Simulation summary

[PET-MAD, on structures that it relaxed and DFT didn't] CoIn2 (011) in Fddd (remark: on (011), C next to Co, O to In): barrier to splitting gaseous CO2 by a learned potential, which relaxed the structures = 0.33 eV, barrier to splitting adsorbed CO2 by a learned potential, which relaxed the structures = 0.76 eV, transition-state energy for splitting CO2 by a learned potential, which relaxed the structures = 0.33 eV, energy of CO2's fragments side by side by a learned potential, which relaxed the structures = -0.61 eV